crystal; space group; functional; remark; room-temperature resistivity [micro-ohm cm]
Ir2ZnGe; P4/mmm; DFT-PBEsol; -; 10.9
TiVN; P4/nmm; DFT-r2SCAN; -; 16.2
Sc3CuNi2; P4/mmm; DFT-r2SCAN; -; 13.3
LaPt4Pd; F-43m; DFT-r2SCAN; -; 26.9
HfRhCuAl; F-43m; DFT-PBEsol; -; 47.7
Ru2Ni; I4/mmm; DFT-r2SCAN; -; 12.3
La2InSi2; Immm; DFT-r2SCAN; -; 47.8
Ti3GeN2; P63/mmc; DFT-PBEsol; -; 36.7
Ti4Si2CN; P-3m1; DFT-r2SCAN; -; 16.4
HfNb2WP4; Pmm2; DFT-r2SCAN; doubtful; 62.0
TiTaN; P4/nmm; DFT-r2SCAN; -; 33.0
Ti2CSi; Imm2; DFT-r2SCAN; doubtful: the cells may differ in a second way, such as a distortion that only some of them made, so their differences needn't come from the stated change; 90.9